First-principles data

r²SCAN predicts that melilite-type Be₂Y₂SiO₇(100) (10.9 Å thick layer) has a surface energy of 1.44 J/m².

PET-OMat-S+D3(BJ) (machine-learned potential) predicts that orthorhombic Hg₂Zn₃S₅(100) in Imm2, #44 (3.9 Å thick layer) has a surface energy of 0.43 J/m².

r²SCAN gives the (10-10) surface of La3CoAl3Si2 in P-62m (18.4 Å film) a surface energy of 1.04 J/m².

r²SCAN predicts that orthorhombic Ba₃CaMg(001) in Cmcm, #63 (12.5 Å thick layer) has a surface energy of 0.35 J/m².

HISS predicts that rhombohedral V₂Ru₃Ge₂(112̄0) in R3m, #160 (8.3 Å thick layer) (remark: doubtful: it includes the strain energy of another functional's geometry) has a surface energy of 2.57 J/m².

vdW-DF-cx gives cubic TiPdNiAl(110) in F4̄3m, #216 (6.4 Å thick layer) (remark: doubtful: it includes the strain energy of another functional's geometry) a surface energy of 2.05 J/m².

r²SCAN gives hexagonal Ti₄SnPN₂(112̄0) in P6̄m2, #187 (6.2 Å thick layer) a surface energy of 1.80 J/m².

MACE-MPA-0 (machine-learned potential) gives tetragonal Mg₂IrSi₂(100) in P4/mbm, #127 (15.5 Å thick layer) a surface energy of 1.18 J/m².

BLYP+D3 gives tetragonal BaAl₂Te₄(100) in P4/nbm, #125 (16.9 Å thick layer) (remark: doubtful: it includes the strain energy of another functional's geometry) a surface energy of 0.37 J/m².

MACE-MPA-0 (machine-learned potential) predicts that monoclinic Nb₂WMo₆(100) in C2/m, #12 (18.2 Å thick layer) has a surface energy of 3.16 J/m².

GGA-PBEsol gives monoclinic SrTeF₆(010) in C2/m, #12 (9.5 Å thick layer) a surface energy of 0.41 J/m².

OFR2 gives rhombohedral Mg₆In₈Ga(0001) in R3̄, #148 (12.2 Å thick layer) (remark: doubtful: it includes the strain energy of another functional's geometry) a surface energy of 0.44 J/m².

r²SCAN predicts that monoclinic SrCaO₄(010) in C2/m, #12 (4.7 Å thick layer) has a surface energy of 0.68 J/m².

optPBE-vdW gives orthorhombic Y₂Cu₂Ga(110) in Cmmm, #65 (7.7 Å thick layer) (remark: doubtful: it includes the strain energy of another functional's geometry) a surface energy of 1.35 J/m².

MACE-MPA-0 (machine-learned potential) predicts that the (10-11) surface of Ca4Pt3 in R-3m (4.1 Å film) has a surface energy of 0.64 J/m².

r²SCAN predicts that the (11-20) surface of CsNaCd2Sb2 in P-3m1 (12.1 Å film) has a surface energy of 0.30 J/m².